Relaxed structures from a DFT study of interstitial Zr in ZrO2 (P21/c)

They can include metastable forms and reference structures, such as a clean host or a free molecule. Learned potentials proposed many of the starting structures, and made any amorphous part.

A periodic cell (O96Zr49, charge +4), relaxed in HSE06:
145
Lattice="-4.2917 -10.4497 -5.2508 4.2917 -10.4497 5.2508 -11.1685 5.2249 5.2802" pbc="T T T"
Zr -3.385 -10.242 -3.754
O -4.914 -9.119 -2.764
O -4.466 -11.797 -2.512
O -4.509 -6.584 -2.502
O -2.598 -9.574 -1.852
O -2.586 -14.748 -1.846
O -7.746 -9.534 -1.809
O -2.649 -4.376 -1.776
Zr -6.044 -10.683 -1.544
Zr -6.082 -5.413 -1.515
Zr -3.824 -13.285 -1.098
Zr -8.956 -8.075 -1.102
Zr -3.73 -8.064 -1.146
O -2.132 -17.405 -0.776
O -7.26 -12.143 -0.776
O -7.198 -6.955 -0.752
O -2.046 -6.985 -0.803
O -12.326 -6.942 -0.759
O -2.088 -12.189 -0.737
O -5.33 -9.16 -0.153
O -0.232 -19.655 -0.131
O -5.39 -14.403 -0.118
O -10.455 -9.255 -0.102
O -0.226 -9.224 -0.101
O -10.535 -4 -0.116
O -0.212 -3.955 -0.131
O -5.384 -3.944 -0.074
O -0.356 -14.519 0.007
O -4.925 -11.705 0.121
O -4.793 -6.447 0.07
O 0.159 -11.773 0.273
O -9.887 -6.687 0.497
O -3.115 -13.954 0.831
O -8.112 -8.756 0.846
O -3.065 -8.717 0.803
O -13.343 -3.532 0.79
O -8.201 -3.474 0.789
O -3.036 -3.463 0.818
Zr -6.163 -7.62 0.963
Zr -1.364 -18.098 1.118
Zr -6.482 -12.846 1.092
Zr -11.756 -7.644 1.121
Zr -1.345 -7.619 1.128
Zr -6.464 -2.376 1.119
Zr -1.314 -2.384 1.097
Zr -11.684 -2.347 1.118
Zr -1.477 -12.85 1.243
Zr -9.463 -10.443 1.516
Zr -4.245 -10.234 1.546
Zr -4.191 -4.959 1.544
Zr 0.876 -5.024 1.53
Zr -9.442 -4.807 1.524
Zr 0.848 -15.562 1.642
Zr -4.268 -15.477 1.553
Zr 0.896 -10.221 1.586
Zr -4.243 0.218 1.553
O -7.623 -6.139 1.817
O -2.502 -6.099 1.831
O -7.685 -0.886 1.837
O -2.514 -0.889 1.845
O -2.541 -16.571 1.853
O -7.71 -11.349 1.864
O -2.571 -11.326 1.886
O -12.804 -6.132 1.894
Zr -8.812 -7.629 2.329
O -5.821 -14.316 2.512
O -5.812 -9.068 2.487
O -0.674 -9.101 2.539
O -10.802 -8.982 2.515
O -5.812 -3.882 2.538
O -0.643 -3.881 2.508
O -10.977 -3.845 2.527
O -5.798 1.355 2.528
O -0.679 -14.332 2.57
O -5.314 -6.543 2.711
O -10.525 -11.767 2.768
O -5.378 -11.768 2.756
O -0.243 -11.784 2.818
O -0.193 -6.564 2.776
O -10.516 -1.32 2.768
O -5.358 -1.336 2.771
O -5.382 -17.002 2.853
O -10.446 -6.532 2.964
O -3.494 -14.773 3.441
O -8.65 -14.746 3.401
O -3.506 -9.554 3.442
O 1.677 -9.553 3.416
O -8.607 -9.412 3.393
O -8.6 -4.295 3.394
O -3.468 -4.321 3.43
O -8.624 0.915 3.415
Zr -6.987 -15.838 3.674
Zr -6.922 -10.661 3.747
Zr -6.859 -5.376 3.745
Zr -1.767 -5.447 3.75
Zr -6.938 -0.228 3.731
Zr -12.158 -10.745 3.77
Zr -1.78 -10.65 3.787
Zr -12.119 -5.445 3.808
Zr -12.067 -0.216 3.776
Zr -4.674 -13.255 4.142
Zr -9.83 2.384 4.146
Zr -9.858 -13.279 4.195
Zr 0.48 -13.272 4.182
Zr 0.439 -8.072 4.174
Zr -4.661 -8.048 4.154
Zr -9.851 -2.82 4.185
Zr -4.654 -2.825 4.158
O -8.154 -7.016 4.298
O 2.212 -12.169 4.448
O -2.962 -12.168 4.469
O -8.164 -12.102 4.494
O -2.965 -6.943 4.469
O -8.152 -1.707 4.486
Zr -10.101 -8.095 4.646
O -6.257 -9.176 5.139
O -6.246 -3.959 5.147
O -1.109 -9.175 5.166
O -10.957 -11.769 5.409
O -5.807 -11.73 5.378
O -0.634 -11.709 5.413
O -5.839 -6.48 5.354
O -0.649 -6.508 5.419
O -10.938 -1.283 5.418
O -5.821 -1.35 5.38
O -10.897 3.944 5.379
O 1.233 -8.746 6.048
O -3.914 -3.494 6.048
O -9.061 1.666 6.026
O -3.936 -8.711 6.058
O -9.081 -3.534 6.052
O -9.076 -8.783 6.164
Zr -7.301 -7.629 6.38
Zr -2.222 -7.626 6.379
Zr -7.412 -2.43 6.361
Zr -5.1 -10.237 6.788
Zr -5.125 -4.975 6.772
O -8.582 -11.371 7.148
O -8.548 -6.148 7.056
O -3.406 -6.091 7.077
O -8.557 -0.907 7.13
O -6.676 -9.089 7.771
O -6.687 -3.871 7.773
O -6.202 -6.569 7.991
Zr -7.78 -5.455 8.989

A periodic cell (O96Zr49, charge +3, net moment 1 μB), relaxed in HSE06:
145
Lattice="-4.2917 -10.4497 -5.2508 4.2917 -10.4497 5.2508 -11.1685 5.2249 5.2802" pbc="T T T"
Zr -3.389 -10.238 -3.75
O -4.922 -9.116 -2.763
O -4.476 -11.797 -2.509
O -4.508 -6.58 -2.502
O -2.603 -9.563 -1.853
O -2.589 -14.749 -1.843
O -7.748 -9.539 -1.815
O -2.652 -4.376 -1.77
Zr -6.048 -10.683 -1.54
Zr -6.075 -5.418 -1.514
Zr -3.82 -13.285 -1.096
Zr -8.958 -8.081 -1.09
Zr -3.74 -8.06 -1.142
O -2.122 -17.395 -0.777
O -7.259 -12.151 -0.781
O -7.205 -6.959 -0.756
O -2.053 -6.977 -0.799
O -12.333 -6.936 -0.756
O -2.105 -12.178 -0.742
O -0.233 -19.651 -0.133
O -5.387 -14.409 -0.12
O -10.469 -9.252 -0.101
O -5.332 -9.159 -0.149
O -0.229 -9.2 -0.105
O -10.53 -4.008 -0.113
O -5.385 -3.947 -0.072
O -0.213 -3.95 -0.131
O -0.368 -14.52 0.007
O -4.929 -11.706 0.122
O -4.809 -6.453 0.077
O 0.142 -11.738 0.254
O -9.889 -6.685 0.468
O -3.112 -13.949 0.833
O -8.105 -8.806 0.832
O -3.06 -8.721 0.802
O -13.344 -3.535 0.792
O -8.202 -3.471 0.798
O -3.039 -3.466 0.821
Zr -6.199 -7.621 0.972
Zr -1.356 -18.09 1.116
Zr -6.478 -12.855 1.092
Zr -11.748 -7.63 1.129
Zr -1.342 -7.618 1.124
Zr -6.467 -2.376 1.122
Zr -1.315 -2.385 1.099
Zr -11.684 -2.349 1.124
Zr -1.445 -12.853 1.22
Zr -9.436 -10.423 1.519
Zr -4.239 -10.237 1.546
Zr -4.198 -4.964 1.546
Zr 0.887 -5.019 1.533
Zr -9.44 -4.825 1.536
Zr -4.241 0.221 1.549
Zr -4.261 -15.474 1.552
Zr 0.853 -15.533 1.62
Zr 0.893 -10.22 1.573
O -7.62 -6.118 1.827
O -2.505 -6.101 1.831
O -7.685 -0.886 1.841
O -2.515 -0.888 1.841
O -2.539 -16.57 1.854
O -7.704 -11.389 1.865
O -2.562 -11.332 1.881
O -12.833 -6.138 1.896
Zr -8.84 -7.651 2.353
O -5.818 -14.323 2.513
O -5.812 -9.075 2.49
O -0.671 -9.101 2.536
O -10.814 -8.977 2.528
O -5.809 -3.879 2.54
O -0.644 -3.882 2.506
O -10.977 -3.828 2.529
O -5.798 1.353 2.527
O -0.68 -14.33 2.575
O -5.315 -6.549 2.714
O -5.381 -17.007 2.847
O -10.521 -11.769 2.772
O -5.364 -11.778 2.756
O -0.234 -11.787 2.813
O -0.192 -6.565 2.775
O -10.513 -1.31 2.773
O -5.357 -1.335 2.771
O -10.478 -6.475 2.917
O -8.646 -14.754 3.4
O -3.492 -14.778 3.445
O -3.501 -9.555 3.44
O 1.675 -9.554 3.42
O -8.602 -9.487 3.4
O -8.607 -4.293 3.409
O -3.468 -4.325 3.429
O -8.622 0.92 3.416
Zr -6.979 -15.846 3.68
Zr -6.922 -10.674 3.743
Zr -6.871 -5.389 3.742
Zr -1.767 -5.45 3.747
Zr -6.934 -0.226 3.735
Zr -12.132 -10.721 3.781
Zr -1.776 -10.655 3.779
Zr -12.115 -5.442 3.809
Zr -12.072 -0.212 3.775
Zr -4.671 -13.261 4.149
Zr -9.831 2.387 4.149
Zr -9.853 -13.281 4.191
Zr 0.479 -13.275 4.183
Zr -4.666 -8.052 4.157
Zr 0.451 -8.068 4.173
Zr -9.85 -2.813 4.186
Zr -4.66 -2.83 4.162
O -8.151 -7.011 4.324
O 2.21 -12.171 4.447
O -2.96 -12.169 4.471
O -8.151 -12.128 4.493
O -2.963 -6.945 4.469
O -8.148 -1.701 4.49
Zr -10.067 -8.075 4.575
O -6.253 -9.182 5.141
O -6.248 -3.961 5.149
O -1.102 -9.176 5.161
O -10.944 -11.769 5.41
O -5.803 -11.735 5.386
O -0.634 -11.71 5.411
O -5.832 -6.488 5.355
O -0.646 -6.507 5.418
O -10.939 -1.274 5.419
O -5.812 -1.347 5.381
O -10.905 3.947 5.381
O 1.236 -8.741 6.048
O -3.909 -3.512 6.042
O -9.061 1.676 6.03
O -3.929 -8.717 6.056
O -9.083 -3.52 6.061
O -9.076 -8.777 6.182
Zr -7.325 -7.637 6.377
Zr -2.217 -7.626 6.378
Zr -7.405 -2.419 6.368
Zr -5.103 -10.235 6.79
Zr -5.128 -4.985 6.77
O -8.58 -11.368 7.146
O -8.546 -6.133 7.059
O -3.406 -6.101 7.08
O -8.55 -0.896 7.128
O -6.676 -9.09 7.774
O -6.683 -3.872 7.773
O -6.207 -6.57 7.994
Zr -7.782 -5.453 8.988

A periodic cell (O96Zr49, charge +2), relaxed in HSE06:
145
Lattice="-4.2917 -10.4497 -5.2508 4.2917 -10.4497 5.2508 -11.1685 5.2249 5.2802" pbc="T T T"
Zr -3.361 -10.203 -3.716
O -4.945 -9.091 -2.718
O -4.456 -11.775 -2.527
O -4.495 -6.555 -2.496
O -2.591 -4.314 -1.86
O -2.649 -14.773 -1.825
O -7.759 -9.522 -1.817
O -2.608 -9.545 -1.835
Zr -6.017 -10.611 -1.52
Zr -6.074 -5.452 -1.524
Zr -3.82 -13.268 -1.107
Zr -8.992 -8.032 -1.07
Zr -3.801 -8.05 -1.098
O -7.274 -12.248 -0.928
O -2.099 -17.392 -0.794
O -2.104 -12.168 -0.794
O -12.365 -6.97 -0.777
O -7.286 -6.924 -0.772
O -2.109 -6.918 -0.784
O -0.173 -3.942 -0.165
O -0.239 -19.616 -0.085
O -5.391 -14.409 -0.11
O -0.241 -14.399 -0.108
O -10.538 -9.188 -0.083
O -5.386 -9.177 -0.11
O -0.23 -9.186 -0.129
O -5.355 -4.013 -0.12
O -10.516 -3.945 -0.11
O -4.97 -11.713 0.105
O -4.951 -6.556 0.113
O -10.079 -6.489 0.159
O -4.697 -1.488 0.443
O -2.923 -3.7 0.746
O -3.068 -13.939 0.796
O -8.225 -8.726 0.816
O -3.044 -8.746 0.775
O -13.352 -3.475 0.836
O -8.194 -3.53 0.782
Zr -1.139 -2.397 0.937
Zr -1.32 -18.048 1.112
Zr -6.48 -12.865 1.117
Zr -1.357 -12.847 1.112
Zr -11.651 -7.613 1.141
Zr -6.532 -7.632 1.111
Zr -1.327 -7.628 1.091
Zr -11.63 -2.389 1.118
Zr -6.554 -2.404 1.126
Zr -4.245 -15.453 1.532
Zr 0.913 -15.453 1.528
Zr -4.269 -10.212 1.508
Zr 0.896 -10.247 1.541
Zr -4.262 -5.162 1.51
Zr 0.901 -4.999 1.534
Zr -9.413 -10.215 1.583
Zr -9.411 -5.007 1.553
Zr -4.261 0.362 1.551
O -2.532 -16.551 1.829
O -7.681 -11.343 1.798
O -2.548 -11.329 1.819
O -12.821 -6.1 1.85
O -2.427 -0.798 1.799
O -2.554 -6.202 1.89
O -7.684 -6.108 1.861
O -7.676 -0.916 1.886
Zr -3.598 -2.469 2.345
O -5.819 -14.313 2.518
O -0.648 -14.325 2.509
O -5.823 -9.103 2.511
O -0.664 -9.098 2.506
O -10.953 -3.879 2.525
O -5.655 -3.76 2.527
O -0.693 -3.849 2.486
O -5.822 1.4 2.532
O -10.978 -9.097 2.552
O -5.348 -11.794 2.743
O -5.359 -16.981 2.769
O -10.541 -11.785 2.82
O -0.231 -11.785 2.825
O -10.502 -6.56 2.792
O -5.372 -6.56 2.767
O -0.199 -6.555 2.754
O -10.497 -1.346 2.767
O -5.308 -1.244 2.87
O -3.474 -14.751 3.411
O -8.636 -9.557 3.442
O 1.66 -9.559 3.441
O -3.49 -9.531 3.39
O -8.609 -4.302 3.433
O -3.457 -4.294 3.433
O -8.616 0.888 3.424
O -8.67 -14.825 3.5
Zr -6.921 -10.676 3.729
Zr -1.819 -10.621 3.671
Zr -1.768 -5.465 3.744
Zr -12.066 -0.23 3.733
Zr -6.921 -15.883 3.764
Zr -12.089 -10.653 3.785
Zr -6.962 -5.488 3.77
Zr -12.079 -5.445 3.762
Zr -6.94 -0.218 3.783
Zr 0.473 -13.326 4.144
Zr -9.766 2.39 4.138
Zr -9.833 -13.276 4.2
Zr -4.67 -13.28 4.15
Zr -9.852 -8.063 4.187
Zr -4.697 -8.056 4.178
Zr 0.483 -8.044 4.152
Zr -9.832 -2.832 4.178
O -8.099 -12.175 4.463
O -2.88 -12.154 4.492
O 2.216 -12.19 4.454
O -8.13 -6.944 4.487
O -2.99 -6.925 4.497
Zr -4.903 -2.846 4.503
O -8.12 -1.726 4.522
O -1.076 -9.255 5.138
O -6.247 -9.198 5.137
O -6.387 -4.067 5.27
O -10.851 4 5.34
O -10.942 -11.709 5.419
O -5.757 -11.725 5.378
O -10.951 -6.505 5.433
O -5.784 -6.542 5.401
O -0.65 -6.513 5.384
O -10.948 -1.257 5.399
O -5.865 -1.268 5.499
O -3.899 -8.763 6.041
O -9.068 -8.737 6.058
O 1.231 -8.671 6.055
O -9.124 -3.491 6.109
O -9.073 1.732 6.076
O -3.942 -3.529 6.183
Zr -7.365 -7.636 6.382
Zr -2.233 -7.585 6.377
Zr -7.446 -2.394 6.471
Zr -5.106 -10.239 6.781
Zr -5.157 -5.067 6.878
O -8.533 -11.343 7.105
O -8.55 -6.114 7.116
O -3.422 -6.139 7.133
O -8.578 -0.874 7.14
O -6.646 -9.113 7.756
O -6.698 -3.878 7.844
O -6.23 -6.578 8.015
Zr -7.792 -5.42 9.007

A periodic cell (O96Zr49, charge +2), relaxed in HSE06:
145
Lattice="-4.2917 -10.4497 -5.2508 4.2917 -10.4497 5.2508 -11.1685 5.2249 5.2802" pbc="T T T"
Zr -3.387 -10.238 -3.728
O -4.962 -9.117 -2.748
O -4.398 -6.604 -2.571
O -4.492 -11.808 -2.51
O -2.617 -14.768 -1.836
O -7.776 -9.616 -1.823
O -2.671 -9.586 -1.809
O -2.63 -4.35 -1.839
Zr -5.861 -5.437 -1.684
Zr -6.038 -10.692 -1.527
Zr -3.834 -13.3 -1.097
Zr -8.984 -8.202 -1.075
Zr -3.807 -8.064 -1.088
O -2.103 -17.397 -0.792
O -7.253 -12.182 -0.797
O -2.136 -12.169 -0.753
O -7.149 -7.036 -0.824
O -2.084 -6.962 -0.797
O -12.411 -6.934 -0.739
Zr -8.33 -5.374 -0.281
O -0.22 -19.627 -0.13
O -5.382 -14.417 -0.116
O -0.214 -14.408 -0.126
O -10.546 -9.239 -0.096
O -5.38 -9.192 -0.103
O -0.25 -9.19 -0.055
O -10.385 -4.076 -0.09
O -5.404 -3.983 -0.134
O -0.227 -3.959 -0.122
O -4.928 -11.732 0.125
O -4.889 -6.506 0.099
O -10.044 -6.594 0.242
O -3.038 -13.983 0.774
O -8.19 -8.762 0.808
O -3.049 -8.74 0.8
O -13.337 -3.528 0.807
O -8.18 -3.548 0.806
O -3.061 -3.507 0.794
Zr -1.327 -18.088 1.077
Zr -6.504 -12.835 1.105
Zr -1.346 -12.844 1.115
Zr -6.451 -7.672 1.107
Zr -1.357 -7.621 1.137
Zr -11.672 -2.365 1.14
Zr -6.489 -2.373 1.12
Zr -1.335 -2.4 1.1
Zr -11.683 -7.635 1.155
Zr -4.25 -15.424 1.521
Zr 0.955 -15.448 1.471
Zr -9.421 -10.256 1.55
Zr -4.239 -10.238 1.53
Zr -4.251 -5.006 1.52
Zr 0.903 -5.004 1.547
Zr -4.232 0.208 1.527
Zr 0.904 -10.23 1.552
O -7.711 -6.041 1.697
O -2.496 -16.551 1.827
O -2.546 -6.117 1.839
O -2.526 -0.901 1.822
O -7.713 -11.361 1.854
O -2.546 -11.366 1.857
O -12.843 -6.117 1.892
Zr -9.627 -4.992 1.882
O -7.716 -0.915 1.875
O -5.783 -14.276 2.51
O -0.602 -14.342 2.472
O -10.967 -9.105 2.53
O -5.819 -9.109 2.515
O -0.661 -9.104 2.539
O -5.823 -3.875 2.516
O -0.672 -3.89 2.51
O -5.797 1.418 2.517
O -11.113 -3.773 2.647
O -5.381 -11.732 2.74
O -5.403 -6.571 2.731
O -10.516 -11.796 2.766
O -0.216 -11.801 2.773
O -0.22 -6.564 2.79
O -10.5 -1.3 2.798
O -5.373 -1.324 2.761
O -10.589 -6.573 2.871
O -5.127 -16.803 3.074
O -8.624 -14.762 3.413
O -3.348 -14.593 3.377
O -8.655 -9.563 3.442
O 1.668 -9.574 3.449
O -3.481 -9.54 3.406
O -3.501 -4.343 3.421
O -8.624 0.926 3.42
O -8.665 -4.3 3.557
Zr -6.959 -10.655 3.739
Zr -1.763 -10.658 3.734
Zr -6.909 -5.414 3.744
Zr -1.791 -5.444 3.739
Zr -6.989 -15.895 3.758
Zr -12.082 -10.669 3.753
Zr -12.161 -5.443 3.848
Zr -6.96 -0.255 3.754
Zr -12.089 -0.21 3.772
Zr -4.692 -13.13 4.138
Zr -4.701 -8.073 4.136
Zr -9.837 -13.276 4.17
Zr 0.497 -13.273 4.163
Zr -9.834 -8.063 4.194
Zr 0.48 -8.062 4.168
Zr -4.676 -2.829 4.16
Zr -9.842 2.39 4.173
Zr -9.888 -2.773 4.267
O 2.206 -12.187 4.445
O -2.98 -6.96 4.448
O -8.103 -6.933 4.425
O -8.109 -12.184 4.478
O -2.988 -12.089 4.523
O -8.15 -1.696 4.52
O -6.254 -9.182 5.142
O -1.091 -9.193 5.147
O -6.249 -3.972 5.147
O -10.924 -11.721 5.371
O -5.799 -11.729 5.397
O -0.626 -11.733 5.39
O -10.961 -6.502 5.448
O -5.77 -6.489 5.374
O -10.959 -1.269 5.439
O -5.792 -1.305 5.393
O -10.939 3.956 5.395
O -0.661 -6.507 5.456
O -3.922 -8.759 6.019
O -3.905 -3.531 6.041
O -9.04 -8.716 6.056
O 1.241 -8.731 6.06
O -9.097 -3.472 6.13
O -9.076 1.708 6.064
Zr -2.249 -7.67 6.3
Zr -7.334 -7.598 6.362
Zr -7.362 -2.394 6.394
Zr -5.13 -10.231 6.814
Zr -5.099 -5.003 6.781
O -8.515 -11.325 7.09
O -8.531 -6.11 7.098
O -3.308 -6.134 7.122
O -8.55 -0.888 7.124
O -6.679 -9.084 7.778
O -6.655 -3.89 7.772
O -6.189 -6.56 8.01
Zr -7.776 -5.449 8.997

A periodic cell (O96Zr49), relaxed in HSE06:
145
Lattice="-4.2917 -10.4497 -5.2508 4.2917 -10.4497 5.2508 -11.1685 5.2249 5.2802" pbc="T T T"
Zr -3.387 -10.227 -3.724
O -4.975 -9.123 -2.749
O -4.389 -6.608 -2.563
O -4.486 -11.805 -2.505
O -2.613 -14.774 -1.831
O -7.798 -9.688 -1.816
O -2.676 -9.574 -1.81
O -2.608 -4.341 -1.837
Zr -5.928 -5.42 -1.579
Zr -6.045 -10.692 -1.522
Zr -3.825 -13.29 -1.1
Zr -8.97 -8.211 -1.063
Zr -3.838 -8.048 -1.098
O -7.132 -7.14 -0.951
O -2.102 -17.398 -0.786
O -7.239 -12.208 -0.791
O -2.129 -12.164 -0.758
O -2.083 -6.96 -0.794
O -12.442 -6.952 -0.74
Zr -8.467 -5.43 -0.454
O -0.216 -19.623 -0.126
O -5.374 -14.414 -0.116
O -0.221 -14.407 -0.12
O -10.574 -9.28 -0.074
O -5.378 -9.199 -0.11
O -0.228 -3.967 -0.127
O -5.298 -3.915 -0.12
O -0.243 -9.19 -0.046
O -10.4 -4.047 -0.035
O -4.926 -11.733 0.133
O -4.857 -6.503 0.121
O -10.126 -6.625 0.244
O -3.036 -13.962 0.759
O -8.2 -8.772 0.807
O -3.047 -8.738 0.8
O -13.335 -3.518 0.815
O -8.144 -3.539 0.779
O -3.011 -3.51 0.8
Zr -1.333 -18.06 1.111
Zr -6.495 -12.842 1.119
Zr -1.344 -12.834 1.131
Zr -6.499 -7.596 1.058
Zr -1.364 -7.62 1.13
Zr -11.647 -2.376 1.142
Zr -6.487 -2.4 1.105
Zr -1.32 -2.398 1.101
Zr -11.692 -7.638 1.159
Zr 0.928 -15.455 1.502
Zr -4.222 -15.418 1.507
Zr -4.258 -10.216 1.529
Zr -4.248 -4.991 1.514
Zr 0.903 -5.012 1.547
Zr -4.232 0.199 1.53
Zr -9.426 -10.256 1.551
Zr 0.902 -10.228 1.559
O -7.801 -6.097 1.723
O -2.48 -16.514 1.801
O -2.54 -6.119 1.847
Zr -9.601 -4.992 1.84
O -2.513 -0.903 1.815
O -7.713 -11.364 1.852
O -2.545 -11.349 1.858
O -12.858 -6.114 1.892
O -7.706 -0.915 1.869
O -5.779 -14.296 2.52
O -0.588 -14.305 2.482
O -10.972 -9.111 2.543
O -5.826 -9.076 2.5
O -0.658 -9.093 2.542
O -5.823 -3.888 2.516
O -0.658 -3.89 2.512
O -5.812 1.375 2.516
O -5.382 -11.732 2.743
O -5.411 -6.546 2.727
O -11.121 -3.776 2.669
O -10.513 -11.798 2.771
O -0.21 -11.772 2.778
O -0.214 -6.564 2.788
O -5.368 -1.351 2.763
O -10.488 -1.306 2.794
O -10.609 -6.572 2.882
O -5.189 -16.897 2.972
O -3.338 -14.571 3.332
O -8.622 -14.76 3.426
O -8.654 -9.557 3.44
O -3.488 -9.525 3.409
O -3.492 -4.34 3.421
O -8.624 0.913 3.424
O 1.672 -9.565 3.454
O -8.644 -4.273 3.53
Zr -6.948 -10.646 3.734
Zr -1.764 -10.644 3.74
Zr -6.926 -5.42 3.729
Zr -1.785 -5.447 3.741
Zr -6.943 -0.26 3.749
Zr -6.958 -15.918 3.779
Zr -12.078 -10.673 3.762
Zr -12.155 -5.431 3.84
Zr -12.087 -0.22 3.762
Zr -4.702 -8.052 4.134
Zr -9.822 -13.28 4.177
Zr 0.512 -13.263 4.155
Zr -4.676 -13.147 4.17
Zr -9.843 -8.062 4.197
Zr 0.481 -8.057 4.177
Zr -4.674 -2.839 4.165
Zr -9.841 2.383 4.172
Zr -9.883 -2.782 4.257
O 2.225 -12.172 4.45
O -8.121 -6.924 4.448
O -8.101 -12.175 4.48
O -2.972 -12.077 4.515
O -2.978 -6.944 4.466
O -8.146 -1.696 4.524
O -6.248 -9.168 5.134
O -1.094 -9.175 5.148
O -6.247 -3.979 5.145
O -10.927 -11.716 5.378
O -5.793 -11.704 5.398
O -0.614 -11.71 5.384
O -5.779 -6.49 5.375
O -0.654 -6.5 5.434
O -10.952 -1.274 5.436
O -5.779 -1.325 5.398
O -10.927 3.96 5.397
O -10.96 -6.499 5.458
O -3.911 -8.744 6.027
O -9.047 -8.722 6.061
O 1.233 -8.72 6.077
O -9.085 -3.484 6.122
O -3.9 -3.539 6.051
O -9.091 1.696 6.069
Zr -2.224 -7.648 6.341
Zr -7.344 -7.601 6.363
Zr -7.357 -2.398 6.391
Zr -5.108 -10.223 6.807
Zr -5.094 -5.009 6.795
O -8.513 -11.327 7.093
O -8.538 -6.11 7.108
O -3.343 -6.144 7.127
O -8.55 -0.899 7.13
O -6.671 -9.088 7.768
O -6.656 -3.889 7.774
O -6.201 -6.562 8.012
Zr -7.767 -5.441 9.006

A periodic cell (O96Zr49), relaxed in HSE06:
145
Lattice="-4.2917 -10.4497 -5.2508 4.2917 -10.4497 5.2508 -11.1685 5.2249 5.2802" pbc="T T T"
Zr -3.452 -10.262 -3.663
O -5.117 -9.169 -2.661
Zr -2.147 -7.835 -2.625
O -4.515 -11.842 -2.515
O -4.318 -6.616 -2.51
O -2.601 -4.325 -1.861
O -2.63 -14.809 -1.827
O -7.826 -9.611 -1.775
O -2.741 -9.706 -1.676
Zr -6.082 -10.705 -1.504
Zr -6.037 -5.464 -1.523
Zr -3.82 -13.302 -1.093
Zr -8.973 -8.068 -1.083
Zr -4.028 -8.09 -0.872
O -2.08 -17.402 -0.774
O -7.261 -12.219 -0.783
O -2.085 -12.237 -0.785
O -7.236 -6.988 -0.79
O -12.408 -6.921 -0.762
O -2.23 -6.875 -0.707
O -10.462 -3.955 -0.153
O -0.215 -19.62 -0.094
O -5.376 -14.424 -0.115
O -0.223 -14.416 -0.12
O -10.546 -9.182 -0.104
O -0.286 -9.156 -0.125
O -5.376 -3.966 -0.114
O -0.204 -3.954 -0.112
O -5.521 -9.276 0.014
O -4.91 -11.759 0.116
O -10.086 -6.479 0.142
O -5.001 -6.49 0.182
O -13.232 -3.57 0.736
O -3.048 -13.974 0.82
O -8.227 -3.457 0.818
O -3.055 -3.525 0.79
O -8.27 -8.68 0.856
O -3.108 -8.722 0.903
Zr -1.286 -18.119 1.118
Zr -6.495 -12.855 1.101
Zr -1.341 -12.844 1.113
Zr -11.651 -7.602 1.13
Zr -1.362 -7.602 1.127
Zr -6.49 -2.377 1.112
Zr -1.347 -2.41 1.095
Zr -6.566 -7.612 1.17
Zr -4.215 -15.482 1.529
Zr 0.914 -15.411 1.498
Zr -9.419 -10.236 1.544
Zr 0.905 -10.212 1.522
Zr 0.907 -5 1.521
Zr -4.241 0.215 1.544
Zr -4.27 -10.275 1.578
Zr -9.425 -4.981 1.552
Zr -4.261 -4.991 1.554
O -7.663 -11.296 1.8
O -2.527 -11.342 1.832
O -7.723 -6.065 1.835
O -2.555 -0.926 1.843
O -7.636 -0.834 1.803
O -2.453 -16.582 1.853
O -12.861 -6.12 1.89
O -2.562 -6.122 1.865
O -5.763 -14.343 2.494
O -0.661 -14.333 2.515
O -10.976 -9.103 2.532
O -0.664 -9.104 2.513
O -5.833 -3.873 2.519
O -0.666 -3.906 2.503
O -11.144 -3.83 2.539
O -5.81 1.354 2.513
O -5.819 -9.088 2.564
O -5.351 -11.807 2.715
O -0.195 -11.792 2.748
O -0.212 -6.576 2.74
O -10.345 -1.276 2.689
O -5.337 -17.022 2.76
O -10.506 -11.791 2.767
O -10.51 -6.562 2.764
O -5.407 -6.552 2.785
O -5.36 -1.35 2.766
O -8.608 -14.773 3.415
O -3.448 -14.83 3.444
O -8.644 -9.553 3.448
O 1.674 -9.546 3.419
O -8.717 -4.313 3.426
O -3.501 -4.333 3.435
O -8.616 0.931 3.436
O -3.508 -9.599 3.479
Zr -6.909 -15.904 3.725
Zr -1.751 -10.659 3.735
Zr -6.901 -10.62 3.702
Zr -1.772 -5.443 3.731
Zr -12.011 -0.184 3.691
Zr -6.929 -0.211 3.735
Zr -12.076 -10.683 3.757
Zr -12.084 -5.484 3.781
Zr -6.956 -5.413 3.75
Zr -4.604 -13.283 4.11
Zr 0.481 -13.294 4.15
Zr -9.809 -13.293 4.153
Zr -9.83 -8.051 4.167
Zr 0.491 -8.055 4.168
Zr -4.676 -8.04 4.178
Zr -9.885 -2.776 4.161
Zr -4.695 -2.829 4.169
Zr -9.824 2.414 4.185
O -8.062 -12.173 4.377
O -2.901 -12.215 4.423
O 2.183 -12.171 4.451
O -8.122 -6.921 4.459
O -2.951 -6.942 4.463
O -8.127 -1.705 4.47
O -1.082 -9.174 5.137
O -6.27 -3.946 5.149
O -6.261 -9.136 5.164
O -5.649 -11.619 5.265
O -10.885 -11.739 5.404
O -0.625 -11.713 5.383
O -10.947 -6.479 5.399
O -5.794 -6.471 5.395
O -0.609 -6.499 5.381
O -10.955 -1.275 5.374
O -5.797 -1.272 5.393
O -10.966 3.958 5.391
O -9.086 -8.658 6.064
O -3.909 -8.676 6.063
O 1.248 -8.741 6.06
O -9.091 -3.493 6.053
O -3.928 -3.504 6.067
O -9.062 1.726 6.079
Zr -7.143 -12.805 6.152
Zr -7.351 -7.593 6.372
Zr -2.184 -7.616 6.361
Zr -7.37 -2.39 6.362
Zr -5.089 -10.19 6.784
Zr -5.107 -5.003 6.799
O -8.429 -11.189 6.955
O -8.54 -6.086 7.106
O -3.378 -6.112 7.096
O -8.553 -0.899 7.111
O -6.656 -9.054 7.795
O -6.667 -3.87 7.79
O -6.212 -6.54 8.027
Zr -7.786 -5.445 9.01
